First-principles data

formula & symmetry & case & method & energy gap Eg of the HSE06 starting point for one-shot GW [eV] \\
\hline
cubic Cs2CrF6 & Fm-3m, cubic & start: HSE06 & DFT (HSE06) & 3.30 \\
CrO & P42/mmc & start: HSE06 & DFT (HSE06) & 2.86 \\
tetragonal FeTaO4 & I41md, tetragonal & - & DFT (HSE06) & 3.49 \\
tetragonal MnV2O4 & I41/amd, tetragonal & start: HSE06 & DFT (HSE06) & 2.81 \\
RuV(BO3)2 & R-3 & start: HSE06 & DFT (HSE06) & 2.14 \\
CdCl2-type CoCl2 & - & - & DFT (HSE06) & 4.19 \\
rhombohedral NiCoF6 & R-3, rhombohedral & start: HSE06 & DFT (HSE06) & 2.61 \\
rhombohedral Mn3PdO8 & R-3m, rhombohedral & - & DFT (HSE06) & 3.03 \\
inverse spinel NiMn2O4 & Imma, orthorhombic & start: HSE06 & DFT (HSE06) & 1.37 \\
AgNiF3 & R-3 & start: HSE06 & DFT (HSE06) & 3.50 \\
rhombohedral CrVO3 & R3c, rhombohedral & start: HSE06 & DFT (HSE06) & 3.06 \\